Calculated properties

vdW-DF-cx run on CaGaScZn, (110)-oriented slab, approximately 7 Å thick, with La on the outermost Ca sites finished: work function = 3.43 eV